First-principles data

Pb2Te7O16 (space group C2), (110) surface | DFT-r2SCAN | specific surface energy 0.2 J/m2
Ga2AlO4 (space group C2/m), (40-3) surface | DFT-r2SCAN | specific surface energy 1.2 J/m2
Cu2CoAlO4 (space group P-3m1), (01-11) surface, without spin polarization | DFT-r2SCAN | specific surface energy 1.6 J/m2
Cu2Pt4SiB2S10 (space group P222_1), (121) surface | DFT-r2SCAN (remark: may be polar) | specific surface energy 0.8 J/m2
LiSrO (space group P4/nmm), (111) surface | DFT-PBEsol | specific surface energy 0.5 J/m2
GaSn9 (space group I-4), (132) surface | DFT-r2SCAN | specific surface energy 0.7 J/m2
Sc3ZnC (space group Pm-3m), (110) surface | DFT-r2SCAN | specific surface energy 1.5 J/m2
Ca4LaBiTa2O12 (space group P1), (110) surface | DFT-r2SCAN | specific surface energy 1.1 J/m2
BiSb2Te3 (space group P-3m1), (0001) surface | r²SCAN+rVV10 | specific surface energy 0.2 J/m2
Co2Al9 (space group P21/c), (102) surface, no spin | DFT-r2SCAN | specific surface energy 1.5 J/m2
ordered Ge0.75Si0.25S2 (space group C2), (111) surface | r²SCAN+rVV10 (remark: may be polar) | specific surface energy 0.5 J/m2
Li2Ti3Pd2AuIn3 (space group Imm2), (110) surface | DFT-r2SCAN | specific surface energy 1.4 J/m2